Computed values

Calculations on a 2D slab of gallium selenide (2L, θ = 180°, Se atop Ga) with revPBE+D3(BJ) yield a theoretical smallest direct gap of 1.607 eV. With MS2, we obtain for a 2D slab of gallium(II) sulfide (parallel-stacked bilayer, S on top of S) a theoretical smallest direct gap of 2.867 eV.